Calculated properties

r²SCAN + transition-state theory with r²SCAN vibrations predicts that the aluminum monovacancy on the mixed aluminum–rhodium termination of CsCl-type RhAl(211) (ideal truncation of the bulk crystal) (remark: this method missed its lab check on pure metals' adatoms; this ideal face wouldn't be stable in equilibrium) has a log₁₀(D⊥ / cm² s⁻¹) of the defect at 300 °C, perpendicular to [01-1] of -25.9, a base-10 logarithm of the surface mass-transport coefficient δD in cm³ s⁻¹ across [01-1] at 100 °C, stoichiometric material of -63.6, a base-10 logarithm of the surface mass-transport coefficient δD in cm³ s⁻¹ across [01-1] at 300 °C, stoichiometric material of -44.1 and a base-10 logarithm of the surface mass-transport coefficient δD in cm³ s⁻¹ across [01-1] at 400 °C, stoichiometric material of -38.7.

RPBE + transition-state theory with r²SCAN vibrations predicts that a missing Si atom in Ni2 Si1 (Pnma) (remark: the same calculation in r2SCAN missed its lab check on diffusion in compounds; a lower path may exist) has a lg D of the migrating defect in the [100] direction (a axis), D in cm² s⁻¹, 300 °C of -17.6.

RPBE + transition-state theory with r²SCAN vibrations gives the homoepitaxial Cu adatom on fcc Cu(331) (ideal truncation of the bulk crystal) (remark: the same calculation in r2SCAN missed its lab check) a log₁₀(D⊥ / cm² s⁻¹) of the defect at 300 °C, perpendicular to [-110] of -6.6, a log10 of the surface mass-transport diffusion coefficient δD across [-110] in cm³/s at 100 °C of -21.2, a log10 of the surface mass-transport diffusion coefficient δD across [-110] in cm³/s at 300 °C of -16.8 and a log10 of the surface mass-transport diffusion coefficient δD across [-110] in cm³/s at 400 °C of -15.6.

RPBE + transition-state theory with r²SCAN vibrations predicts that the Rh vacancy on Rh-terminated Pnma Rh2Si(100) (ideal cut, lowest-energy termination) (remark: the same calculation in r2SCAN missed its lab check on pure metals' adatoms; a lower form of the defect may exist) has a log10 of the defect diffusivity along [010] in cm²/s at 300 °C of -7.6, a log10 of the surface diffusion coefficient for mass transport times layer thickness, δD_s in cm³/s, at 100 °C along [010] for the stoichiometric crystal of -21.8, a log10 of the surface diffusion coefficient for mass transport times layer thickness, δD_s in cm³/s, at 300 °C along [010] for the stoichiometric crystal of -18.0 and a log10 of the surface diffusion coefficient for mass transport times layer thickness, δD_s in cm³/s, at 400 °C along [010] for the stoichiometric crystal of -17.0.